Simulation summary

amorphous In-Zn mixed oxide with a molar In-to-Zn ratio of 5:1, O atom (bonded to 3 In and 1 Zn; 3.88 Å from the defect) at an O vacancy holding two H (charge 0; as two H on metals; the missing O was bonded to 2 In and 1 Zn; nearest metals Zn at 1.9 Å, In at 2.2 Å, In at 2.4 Å, Zn at 3.2 Å and In at 3.4 Å); LAK on r2SCAN geometries (remark: such values missed their lab check; a learned potential made the glass; the structure isn't a minimum in HSE06); ¹⁷O quadrupole coupling constant (C_Q): 1.56 MHz
amorphous In2O3, O atom (bonded to 4 In; 2.75 Å from the defect) at an O vacancy holding two H (charge 0; as two H on metals; the missing O was bonded to 4 In; nearest metals In at 2.1 Å, In at 2.2 Å, In at 2.4 Å, In at 2.9 Å and In at 3.9 Å); DFT (r2SCAN) (remark: such values missed their lab check; a learned potential made the glass); ¹⁷O quadrupole coupling constant (C_Q): 4.45 MHz; EFG asymmetry parameter η: 0.44
glassy InGaZnO4, O atom (bonded to 3 Ga; 2.48 Å from the defect) at an O vacancy holding one H (charge -1; as H on metal; the missing O was bonded to 1 In, 2 Ga and 1 Zn; nearest metals Ga at 1.5 Å, Zn at 1.7 Å, In at 2.4 Å, Ga at 2.5 Å and Ga at 2.9 Å); HSE06 on r2SCAN geometries (remark: such values missed their lab check; a learned potential made the glass; it may ionize in a larger cell; metals trap two of the electrons, and in HSE06 such forms are almost never as stable as charge +1); ¹⁷O quadrupole coupling constant (C_Q): 5.30 MHz
amorphous Ga-Zn oxide (Ga:Zn = 1:5), O atom (bonded to 1 Ga and 3 Zn; 3.65 Å from the defect) at interstitial H (charge +1; as a hydroxyl; nearest metals Zn at 2.4 Å, Zn at 2.6 Å, Zn at 3.1 Å, Ga at 3.1 Å and Zn at 3.1 Å); LAK on r2SCAN geometries (remark: such values missed their lab check; a learned potential made the glass); ¹⁷O quadrupole coupling constant (C_Q): 1.73 MHz
amorphous Ga-Zn mixed oxide with a molar Ga-to-Zn ratio of 2:1, O atom (bonded to 3 Ga at 1.81 to 1.96 Å), defect-free, quenched sample 7; HSE06 on r2SCAN geometries (remark: such values missed their lab check; a learned potential made the glass); ¹⁷O quadrupole coupling constant (C_Q): 5.29 MHz
amorphous In-Ga-Zn oxide (In:Ga:Zn = 5:1:6), O atom (bonded to 1 In, 1 Ga and 2 Zn; 3.54 Å from the defect) at an O vacancy with one H 3.3 Å away (charge -1; as H on metal; the missing O was bonded to 2 In and 2 Zn; the metals nearest to the vacant site are In at 1.6 Å, Zn at 1.8 Å, Zn at 2.0 Å, Zn at 2.3 Å and Zn at 3.6 Å); HSE06 on r2SCAN geometries (remark: such values missed their lab check; a learned potential made the glass; it may ionize in a larger cell; metals trap two of the electrons, and in HSE06 such forms are almost never as stable as charge +1); ¹⁷O quadrupole coupling constant (C_Q): 1.83 MHz
amorphous In-Ga mixed oxide with a molar In-to-Ga ratio of 3:1, O atom (bonded to 2 In and 1 Ga; to 1 In and 2 Ga without the defect; 2.62 Å from the defect) at interstitial H (charge -1; as a hydroxyl; nearest metals In at 2.6 Å, In at 2.6 Å, In at 2.7 Å, In at 2.7 Å and In at 3.1 Å); HSE06 on r2SCAN geometries (remark: such values missed their lab check; a learned potential made the glass; metals trap two of the electrons, and in HSE06 such forms are almost never as stable as charge +1; includes a lasting rearrangement of the glass); ¹⁷O quadrupole coupling constant (C_Q): 5.17 MHz
amorphous Ga-Zn mixed oxide with a molar Ga-to-Zn ratio of 1:2, O atom (bonded to 1 Ga and 3 Zn; 2.89 Å from the defect) at an O vacancy holding two H (charge +2; as one H on metal and a hydroxyl; the missing O was bonded to 1 Ga and 3 Zn; nearest metals Ga at 1.7 Å, Zn at 2.1 Å, Zn at 2.3 Å, Zn at 2.9 Å and Ga at 3.4 Å); DFT (r2SCAN) (remark: such values missed their lab check; a learned potential made the glass); ¹⁷O quadrupole coupling constant (C_Q): -2.76 MHz; EFG asymmetry parameter η: 0.42
amorphous In-Zn mixed oxide with a molar In-to-Zn ratio of 1:2, O atom (bonded to 2 In and 2 Zn; 3.47 Å from the defect) at an O vacancy (charge 0; the missing O was bonded to 5 Zn; nearest metals Zn at 1.7 Å, Zn at 1.8 Å, Zn at 2.0 Å, Zn at 2.1 Å and Zn at 2.5 Å); LAK on r2SCAN geometries (remark: such values missed their lab check; a learned potential made the glass; it may ionize in a larger cell); ¹⁷O quadrupole coupling constant (C_Q): -3.30 MHz
amorphous In-Ga mixed oxide with a molar In-to-Ga ratio of 1:1, O atom (bonded to 3 In and 1 Ga at 2.01 to 2.29 Å), defect-free, quenched sample 8; DFT (r2SCAN) (remark: such values missed their lab check; a learned potential made the glass); ¹⁷O quadrupole coupling constant (C_Q): -2.75 MHz; EFG asymmetry parameter η: 0.75
amorphous Ga-Zn oxide (Ga:Zn = 1:1), O atom (bonded to 1 Ga and 2 Zn at 1.82 to 1.95 Å) (the highest in coupling of 3 such), defect-free, quenched sample 5; DFT (r2SCAN) (remark: such values missed their lab check; a learned potential made the glass); ¹⁷O quadrupole coupling constant (C_Q): 4.96 MHz; EFG asymmetry parameter η: 0.51
amorphous multicomponent oxide with In, Ga and Zn cations in a mole ratio of 3:2:1, O atom (bonded to 3 In at 2.08 to 2.10 Å), defect-free, quenched sample 5; HSE06 on r2SCAN geometries (remark: such values missed their lab check; a learned potential made the glass); ¹⁷O quadrupole coupling constant (C_Q): 5.05 MHz
glassy Ga2O3, O atom (bonded to 3 Ga; 2.85 Å from the defect) at interstitial H (charge -1; as a hydroxyl; nearest metals Ga at 2.5 Å, Ga at 2.6 Å, Ga at 2.9 Å, Ga at 3.2 Å and Ga at 3.2 Å); LAK on r2SCAN geometries (remark: such values missed their lab check; a learned potential made the glass; it may ionize in a larger cell; metals trap two of the electrons); ¹⁷O quadrupole coupling constant (C_Q): 4.52 MHz
amorphous Ga-Zn mixed oxide with a molar Ga-to-Zn ratio of 5:1, O atom (bonded to 3 Ga; to 4 Ga without the defect; 3.06 Å from the defect) at interstitial H (charge -1; as a hydroxyl; nearest metals Ga at 2.3 Å, Ga at 2.5 Å, Ga at 2.6 Å, Zn at 2.7 Å and Ga at 2.9 Å); LAK on r2SCAN geometries (remark: such values missed their lab check; a learned potential made the glass; metals trap two of the electrons); ¹⁷O quadrupole coupling constant (C_Q): -5.00 MHz
amorphous In-Ga mixed oxide with a molar In-to-Ga ratio of 1:2, O atom (bonded to 2 In and 1 Ga at 1.85 to 2.12 Å), defect-free, quenched sample 4; DFT (r2SCAN) (remark: such values missed their lab check; a learned potential made the glass); ¹⁷O quadrupole coupling constant (C_Q): 5.21 MHz; EFG asymmetry parameter η: 0.26
amorphous In-Zn mixed oxide with a molar In-to-Zn ratio of 2:1, O atom (bonded to 4 In; 3.34 Å from the defect) at an O vacancy holding one H (charge -1; as H on metal; the missing O was bonded to 3 In; nearest metals In at 1.7 Å, In at 1.9 Å, In at 2.2 Å, In at 3.3 Å and In at 3.7 Å); LAK on r2SCAN geometries (remark: such values missed their lab check; a learned potential made the glass; it may ionize in a larger cell; metals trap two of the electrons, and in HSE06 such forms are almost never as stable as charge +1; the sign means little, as η is near 1); ¹⁷O quadrupole coupling constant (C_Q): -1.96 MHz
amorphous multicomponent oxide with In, Ga and Zn cations in a mole ratio of 1:1:4, O atom (bonded to 1 Ga and 3 Zn; 2.76 Å from the defect) at an O vacancy (charge +2; the missing O was bonded to 1 Ga and 2 Zn; nearest metals Zn at 2.1 Å, Zn at 2.3 Å, Ga at 2.9 Å, Zn at 3.1 Å and Zn at 3.2 Å); LAK on r2SCAN geometries (remark: such values missed their lab check; a learned potential made the glass); ¹⁷O quadrupole coupling constant (C_Q): 3.64 MHz
amorphous In-Ga oxide (In:Ga = 1:5), O atom (bonded to 1 In and 2 Ga; 3.02 Å from the defect) at an O vacancy holding one H (charge -1; as H on metal; the missing O was bonded to 1 In and 2 Ga; nearest metals Ga at 1.3 Å, Ga at 2.0 Å, In at 2.2 Å, Ga at 3.5 Å and Ga at 3.6 Å); LAK on r2SCAN geometries (remark: such values missed their lab check; a learned potential made the glass; metals trap two of the electrons, and in HSE06 such forms are almost never as stable as charge +1); ¹⁷O quadrupole coupling constant (C_Q): 3.44 MHz
amorphous multicomponent oxide with In, Ga and Zn cations in a mole ratio of 1:4:1, O atom (bonded to 3 Ga; 2.74 Å from the defect) at an O vacancy (charge 0; the missing O was bonded to 1 In and 2 Ga; nearest metals In at 1.2 Å, Ga at 1.6 Å, Ga at 3.2 Å, Ga at 3.3 Å and Ga at 3.4 Å); HSE06 on r2SCAN geometries (remark: such values missed their lab check; a learned potential made the glass; includes a lasting rearrangement of the glass); ¹⁷O quadrupole coupling constant (C_Q): 6.09 MHz
amorphous In-Ga-Zn oxide (In:Ga:Zn = 5:1:3), O atom (bonded to 2 In and 2 Zn; 3.40 Å from the defect) at interstitial H (charge +1; as a hydroxyl; nearest metals Zn at 2.6 Å, In at 2.6 Å, In at 2.7 Å, In at 2.7 Å and In at 2.8 Å); DFT (r2SCAN) (remark: such values missed their lab check; a learned potential made the glass); ¹⁷O quadrupole coupling constant (C_Q): -1.17 MHz; EFG asymmetry parameter η: 0.51
amorphous In-Ga-Zn oxide (In:Ga:Zn = 4:1:1), O atom (bonded to 2 In, 1 Ga and 1 Zn; 2.81 Å from the defect) at interstitial H (charge -1; as H on metal; nearest metals Zn at 1.6 Å, In at 2.4 Å, Ga at 2.9 Å, In at 3.0 Å and In at 3.0 Å); HSE06 on r2SCAN geometries (remark: such values missed their lab check; a learned potential made the glass; usually not the lowest form at this charge; the sign means little, as η is near 1); ¹⁷O quadrupole coupling constant (C_Q): 2.88 MHz
amorphous multicomponent oxide with In, Ga and Zn cations in a mole ratio of 2:3:1, O atom (bonded to 3 Ga at 1.83 to 1.95 Å), defect-free, quenched sample 8; DFT (r2SCAN) (remark: such values missed their lab check; a learned potential made the glass); ¹⁷O quadrupole coupling constant (C_Q): 5.41 MHz; EFG asymmetry parameter η: 0.43
amorphous multicomponent oxide with In, Ga and Zn cations in a mole ratio of 2:1:2, O atom (bonded to 3 In and 1 Ga; 3.29 Å from the defect) at interstitial H (charge +1; as a hydroxyl; nearest metals Zn at 2.5 Å, Ga at 2.5 Å, Zn at 2.5 Å, In at 2.7 Å and In at 2.7 Å); HSE06 on r2SCAN geometries (remark: such values missed their lab check; a learned potential made the glass; includes a lasting rearrangement of the glass); ¹⁷O quadrupole coupling constant (C_Q): 2.10 MHz
amorphous In-Ga mixed oxide with a molar In-to-Ga ratio of 2:1, O atom (bonded to 3 In and 1 Ga; 2.51 Å from the defect) at interstitial H (charge -1; as a hydroxyl; nearest metals In at 2.4 Å, In at 2.5 Å, In at 2.5 Å, In at 2.6 Å and Ga at 3.0 Å); LAK on r2SCAN geometries (remark: such values missed their lab check; a learned potential made the glass; metals trap two of the electrons, and in HSE06 such forms are almost never as stable as charge +1; includes a lasting rearrangement of the glass); ¹⁷O quadrupole coupling constant (C_Q): -2.63 MHz
amorphous multicomponent oxide with In, Ga and Zn cations in a mole ratio of 1:3:6, O atom (bonded to 1 In and 2 Ga at 1.83 to 2.10 Å), defect-free, quenched sample 5; DFT (r2SCAN) (remark: such values missed their lab check; a learned potential made the glass); ¹⁷O quadrupole coupling constant (C_Q): 5.11 MHz; EFG asymmetry parameter η: 0.54
amorphous multicomponent oxide with In, Ga and Zn cations in a mole ratio of 2:1:3, O atom (bonded to 2 In, 1 Ga and 1 Zn; 3.38 Å from the defect) at an O vacancy holding one H (charge +1; as H on metal; the missing O was bonded to 1 In and 2 Zn; nearest metals Zn at 1.8 Å, In at 2.0 Å, Zn at 2.6 Å, Zn at 3.4 Å and Zn at 3.4 Å); HSE06 on r2SCAN geometries (remark: such values missed their lab check; a learned potential made the glass; the sign means little, as η is near 1); ¹⁷O quadrupole coupling constant (C_Q): -2.04 MHz
amorphous multicomponent oxide with In, Ga and Zn cations in a mole ratio of 1:3:2, O atom (bonded to 2 In, 1 Ga and 1 Zn at 1.87 to 2.34 Å), defect-free, quenched sample 6; HSE06 on r2SCAN geometries (remark: such values missed their lab check; a learned potential made the glass; the sign means little, as η is near 1); ¹⁷O quadrupole coupling constant (C_Q): 2.46 MHz
amorphous In-Zn mixed oxide with a molar In-to-Zn ratio of 1:3, O atom (bonded to 4 Zn; 2.62 Å from the defect) at interstitial H (charge -1; as H on metal; nearest metals Zn at 1.6 Å, Zn at 1.7 Å, Zn at 2.0 Å, Zn at 2.6 Å and Zn at 3.4 Å); DFT (r2SCAN) (remark: such values missed their lab check; a learned potential made the glass; usually not the lowest form at this charge; the sign means little, as η is near 1); ¹⁷O quadrupole coupling constant (C_Q): -2.12 MHz; EFG asymmetry parameter η: 0.94
amorphous In-Zn mixed oxide with a molar In-to-Zn ratio of 1:1, O atom (bonded to 4 Zn; 3.71 Å from the defect) at an O vacancy with one H 4.6 Å away (charge -1; as H on metal; the missing O was bonded to 3 In and 1 Zn; the metals nearest to the vacant site are In at 1.7 Å, In at 2.3 Å, In at 2.5 Å, In at 2.5 Å and Zn at 3.5 Å); HSE06 on r2SCAN geometries (remark: such values missed their lab check; a learned potential made the glass; it may ionize in a larger cell; metals trap two of the electrons, and in HSE06 such forms are almost never as stable as charge +1; the sign means little, as η is near 1); ¹⁷O quadrupole coupling constant (C_Q): 2.31 MHz